Simulation summary

At the r²SCAN+rVV10 level, HfCl4 adsorbed on a full inhibitor layer of butanethiol (bound by BuSH + OH* → C4H9S* + H2O; 3.1 per nm²) on amorphous Ta2O5 with 4.7 OH per nm² (1.27 nm² cell) (remark: one patch of a glass that a learned potential made; the slab has a lower form) shows a minimum Cl(molecule)–Ta(surface) distance of 2.96 Å, a closest approach of the molecule's Hf to any inhibitor S atom of 2.72 Å, a minimum Hf(molecule)–O(surface) distance of 2.25 Å, a height of the precursor Hf atom above the topmost heavy atom of the undisturbed layer of -2.1 Å and a Bader net charge of the adsorbate of -0.11 e.